Simulation summary

When a Si atom (bonded to 3 Si at 2.32 to 2.36 Å and 1 Ge at 2.39 Å; 3.9 Å from the defect's centre; 6.3 Å into the Si0.75Ge0.25 from the interface) at a Ge vacancy (charge -1; spin moment 1 μB; 6.3 Å into the Si0.75Ge0.25 from the interface) in a stack of SiO2 on Si0.75Ge0.25(001) pseudomorphic to Si is calculated with PBEsol ΔSCF on HSE06 geometries (remark: atoms' shifts narrowly missed their lab check; one small model of the interface; the alloy is an ordered stand-in; the mean of any spin-split line; the frozen core made Si's shifts 12% too large in test molecules), the core-level Si 2p binding-energy shift (relative to the mean line inside the Si0.75Ge0.25 without the defect) is -0.53 eV.